DFT results

When gaseous MoO2Cl(NH2)⁺ (doublet, cation of: amidochlorodioxomolybdenum) is calculated with ωB97X-D3(BJ), the integrated spin density on the Cl atom (Hirshfeld partitioning) is 0.03 and the Hirshfeld Nα − Nβ for the amido ligand is 0.93.

When a Ga atom (bonded to 4 O at 1.78 to 1.88 Å) in non-crystalline Ga2O3 (defect-free quenched configuration #2) is calculated with r2SCAN with semicore states (remark: such values missed their lab check; a learned potential made the glass), the ⁷¹Ga quadrupole coupling C_Q (eQV_zz/h) is 23.8 MHz.